Simulation summary

initially bare wurtzite ZnO(101̄0) slab with 8.9 adsorbed HF per nm², removal of one surface atom as ZnF2(g), 1.34 nm² cell | HSE06//r²SCAN+rVV10 (remark: not checked against measurements; a rebuilt layer, which a real surface needn't reach; an upper bound) | ΔE_rem (minimum over sites found, any ligands supplied by the surface) 2.59 eV
wurtzite Al0.75Sc0.25N with Mg on 8.33% of the cation sites and Hf on 8.33% of the cation sites, stress-free, one quasi-random Al28Sc12Hf4Mg4N48 cell | DFT (LDA) (remark: the same calculation in r2SCAN+rVV10 missed its lab check) | k_t² 31.9 %
hydroxylated α-cristobalite SiO₂(101) (single silanols, 4.9 OH/nm²), O atom (in Cl3HHfLaO2; bonded to H and La; accepting an H bond from O) of the adsorbed product of the step La-O-H* + HfCl4 → La-O-HfCl3* + HCl (earlier: LaCp3 binds at O-H and loses Cp as CpH, then H2O replaces the grafted group's Cp with OH, releasing CpH (twice)), coverage 0.61 per nm² | r²SCAN+rVV10 (remark: the product may have lower forms) | O-H bond distance 0.96 Å | O-La bond distance 2.24 Å | H···acceptor distance of the hydrogen bond accepted from O 1.71 Å | height along the surface normal, measured from the adsorbate-free slab's topmost heavy atom 2.1 Å
aqueous cleavage of the P-O bond of PO(OH)2-OPO(OH)2 (a cluster model of phosphosilicate glass) by HF with H3O⁺, 3 further explicit waters, etchant at 1 mol/L, its parts already together, associative path | r²SCAN-D4/SMD//B3LYP-D4 (remark: this method missed its lab check) | ΔG‡(25 °C, largest rise from reactants or any earlier minimum) 71.4 kJ/mol | log10 of the reaction rate per bond in 1/s from the Eyring equation at 25 °C with the preassociated etchant complex at 1 M 0.3
amorphous In-Zn-O with In:Zn = 2:1, O atom (bonded to 4 In at 2.04 to 2.42 Å), defect-free, quenched sample 2 | DFT (r2SCAN) (remark: such values missed their lab check; a learned potential made the glass) | ¹⁷O quadrupolar coupling constant C_Q -2.02 MHz | electric-field-gradient (EFG) asymmetry η 0.76
β-Si₃N₄(0001) with 6.0 × 10¹⁴ F/cm² and 6.0 × 10¹⁴ NH/cm², etch step (*N)2(*NH)SiF + HF(g) + NH3(g) → (*N)2SiF2···*NH2 + NH3(g) (HF adding across the Si-N back bond (to *NH), with NH3 as the proton's relay), 1.50 nm² cell | HSE06-D3(BJ)//r²SCAN+rVV10 with a ωB97M-V cluster correction (remark: r2SCAN+rVV10 missed its lab check on barriers) | activation energy from the adsorbed state 1.26 eV | transition-state energy relative to the separated reactants 0.19 eV | reverse barrier height measured from the adsorbed product state 0.38 eV | overall activation energy (maximum energy rise from any state to any later state, desorption included) 1.35 eV
solid Mg(thd)2(en), molecular crystal, space group P-1, 4 formula units per primitive cell, an ordered model of a disordered crystal | rev-vdW-DF2 | mean r(Mg–O) 2.049 Å | mean r(Mg–N) 2.227 Å | nearest O–H distance between neighboring molecules 1.90 Å | nearest C–H distance between neighboring molecules 2.65 Å | nearest O–N distance between neighboring molecules 2.86 Å | nearest Mg–N distance between neighboring molecules 3.65 Å
clean (110) surface of molybdenum, C atom (in CH3; bonded to 3 H, and to 3 Mo of the surface) of reacted SiMe2(NMe2)2 (split into C5H15N2Si (on Mo) and CH3 (on Mo)), coverage 0.89 per nm² | r²SCAN ΔSCF on r²SCAN+rVV10 geometries (remark: its lab check passed, but had no case like this; other products may be lower) | carbon 1s electron binding energy below the Fermi level after calibration against a single experimental peak 284.28 eV
isolated Ag⁰–Os⁰ atom pair, lowest electronic state found, spin-unrestricted | scalar-relativistic r²SCAN | Nα − Nβ at R = 1.6 Å 3 | Nα − Nβ at R = 1.8 Å 3 | Nα − Nβ at R = 2 Å 3 | Nα − Nβ at R = 2.2 Å 3 | Nα − Nβ at R = 2.4 Å 3
amorphous In-Ga-Zn-O (In:Ga:Zn = 2:2:1), O atom (bonded to 3 In and 1 Ga at 1.93 to 2.35 Å), defect-free, quenched sample 8 | HSE06 on r²SCAN geometries (remark: such values missed their lab check; a learned potential made the glass) | ¹⁷O quadrupolar coupling constant C_Q 2.92 MHz
rutile-type TiO₂ with 4 substitutional Ta and 1 vacancy, both on the Ti sublattice, per 12 formula units, lowest arrangement found, stress-free, space group Pmmm, the ideal rutile cell's axes a ≤ b, single domain at 0 K and fixed strain | DFT (LDA) (remark: the same calculation in r2SCAN+rVV10 missed its lab check; the rutile cell can't hold a distortion that may lower it; functionals disagree on whether it's polar; undoped rutile TiO2 comes out much too soft) | static relative permittivity εr (lowest principal value) 99.4 | principal static dielectric constant ε2 (ε1 ≤ ε2 ≤ ε3) 244 | ε_static (largest eigenvalue) 367
surface step CH₃CH* + O* → CH₃C* + OH* on the (111) face of rhodium | harmonic transition-state theory on r²SCAN+rVV10//rev-vdW-DF2 (remark: the same calculation in rev-vdW-DF2 missed its lab check on barriers; only an estimate, as no saddle converged; the slab's lower magnetic state isn't used) | lg(kf/s⁻¹) at 200 °C, site-normalised, unit coverages 5.3 | lg(kf/s⁻¹) at 300 °C, site-normalised, unit coverages 6.8 | lg(kf/s⁻¹) at 400 °C, site-normalised, unit coverages 7.8 | log10 of the reverse rate constant in s⁻¹ at 300 °C, per site at unit coverages 1.8
non-crystalline InGaZnO₄ formed by cooling at 270 kelvin per picosecond, In atom (with a share of the trapped electrons; neighbours O at 2.10, 2.24 and 2.25 Å; nearest metal Zn at 3.02 Å; 3.65 Å from the defect) at interstitial H (charge -1; as a hydroxyl; nearest metals Zn at 2.2 Å, Zn at 2.3 Å, In at 2.5 Å, In at 2.6 Å and In at 2.7 Å) | LAK ΔSCF on r²SCAN geometries (remark: not checked against measurements; a learned potential made the glass; metals trap two of the electrons, and in HSE06 such forms are almost never as stable as charge +1; includes a lasting rearrangement of the glass; without the cell's charged background, about 0.2 eV higher per unit of positive charge) | ΔEB(In 3d) with respect to the pristine-film In average -0.33 eV
gas-phase reaction PI2 → PI + I | ωB97M(2)//PBE0-D3(BJ) | DH_298 (bond dissociation enthalpy) 194.0 kJ/mol
(2×1)-reconstructed Si(100) surface with each dimer atom capped by a single F, etch step (*Si)2(*SiF)SiF + HF(g) → (*Si)2SiF2 + *SiHF (HF breaking the Si-Si dimer bond; biaxially strained by -2%), 1.14 nm² cell | transition-state theory on HSE06-D3(BJ)//r²SCAN+rVV10 with a ωB97M-V cluster correction (remark: r2SCAN+rVV10 missed its lab check on barriers) | log10 of the reaction rate per free site in s⁻¹ from the gas phase at 1 Torr and 25 °C -18.7 | log10 of the reaction rate per free site in s⁻¹ from the gas phase at 1 Torr and 250 °C -9.4 | log10 of the reaction rate per free site in s⁻¹ from the gas phase at 1 Torr and 600 °C -4.4 | log₁₀[k(25 °C)/s⁻¹] for reaction from the adsorbed complex -13.9 | log₁₀[k(250 °C)/s⁻¹] for reaction from the adsorbed complex -2.7 | log₁₀[k(600 °C)/s⁻¹] for reaction from the adsorbed complex 3.3
gas-phase dissociative electron attachment e⁻ + BaMe2 → BaMe + CH3⁻ | r²SCAN-D4//ωB97X-D3(BJ) (remark: not checked against measurements) | thermochemical threshold Eth(0 K) 2.03 eV
Al2O3 [R-3c], corundum-type structure, in compression along [0001], other stresses relaxed | DFT (r2SCAN) | relative volume change at 12% compressive strain -6.9 % | relative volume change at 14% compressive strain -7.9 % | relative volume change at 16% compressive strain -8.9 % | relative volume change at 18% compressive strain -9.9 % | relative volume change at 20% compressive strain -10.8 % | relative volume change at 22% compressive strain -11.8 %
the reaction SiFN(CH3)2* → N(CH3)2* + SiF* on Si-terminated TaSi2(10-12) | optB88-vdW//rev-vdW-DF2 (remark: the same calculation in rev-vdW-DF2 missed its lab check) | ETS − EIS, with the adsorbed reactant as initial state 0.37 eV
aqueous [V(H2O)6]²⁺, octahedral, quartet | B3LYP-D4/C-PCM with no outer waters | internuclear distance between the most positively charged H and the O bonded to it 0.971 Å | ZPE 384.9 kJ/mol | V–L sym. str. harmonic freq. 336 1/cm | coordination number of V 6
clean (0001) surface of ruthenium, surface Ru atom (bonded to 9 Ru, and to Cl of the adsorbate; level with the adsorbate-free surface's top heavy atom; one of 5 alike) beside reacted Si(nPr)Cl3 (split into C3H7Cl2Si (on Ru) and Cl (on Ru)), coverage 0.99 per nm² | RPBE ΔSCF on r²SCAN+rVV10 geometries (remark: its lab check passed, but had no case like this; other products may be lower) | ruthenium 3d5/2 electron binding energy below the Fermi level after calibration against a single experimental peak 279.75 eV | XPS chemical shift of Ru 3d5/2 from the substrate component -0.25 eV
Cu(111) with 1.1 Br per nm² on its terrace, etch step *Cu + *Br → CuBr(g) (the Cu is an adatom, and takes Br from the terrace), 0.88 nm² cell | RPBE//r²SCAN+rVV10 (remark: not checked against measurements) | Ea 0.09 eV | Ea,rev (from the adsorbed products) 0.08 eV | overall energy barrier, desorption included (largest energy rise from any state to any later state) 1.50 eV
monoclinic hafnium dioxide [#14], C-on-O substitution adjacent to a Si-on-Hf substitution, in its lowest form at each charge | hybrid DFT (HSE06) (remark: not checked against measurements) | V_rel (q = +3, EF = VBM) 1.0 Å³ | V_rel (q = +3, EF = CBM) 1.2 Å³
O-terminated TiN(111) with 1 ML O on the sites of the next N layer and H on 1/3 of the O atoms, reaction Ru(tmm)(CO)3 → Ru(tmm)(CO)2* + CO (Ru(tmm)(CO)3 = tricarbonyl(trimethylenemethane)ruthenium) at a full inhibitor layer of trimethoxy(propyl)silane (bound by Si(nPr)(OMe)3 + H* → SiC5H13O2* + CH4O; 1.8 per nm²), 1.62 nm² cell | optB88-vdW//r²SCAN+rVV10 (remark: not checked against measurements; the separated products may be too high) | reaction energy from the separated reactants to the separated products 1.40 eV
Hf₀.₅Zr₀.₅O₂ with the monoclinic P21/c structure, Mg acceptors on 3.12% of the cation sublattice, O-site vacancies (1.56%) providing charge compensation, clamped to the polar phase's (001) plane at -2% biaxial strain, in its own lowest orientation, one quasi-random Zr16Hf15MgO63 cell | DFT (LDA) (remark: not checked against measurements) | pseudocubic lattice parameter, shortest axis 4.896 Å | intermediate pseudo-cubic cell parameter 5.084 Å | longest edge of the pseudocubic cell 5.310 Å